Calculated properties

KTeSe in I-42d, temperature: 200; Boltzmann equation in r2SCAN+rVV10; mean lattice thermal conductivity at 200 K by the Boltzmann equation in r2SCAN 0.44 W/(m K); lattice thermal conductivity in its worst direction at 200 K by the Boltzmann equation in r2SCAN 0.35 W/(m K); ratio of the best direction's lattice thermal conductivity to the worst's at 200 K by the Boltzmann equation in r2SCAN 1.36; mean width of the phonons, as a share of their frequency, at 200 K by the Boltzmann equation in r2SCAN 3.4 %; share of the lattice thermal conductivity that is tunnelling between modes at 200 K by the Boltzmann equation in r2SCAN 31 %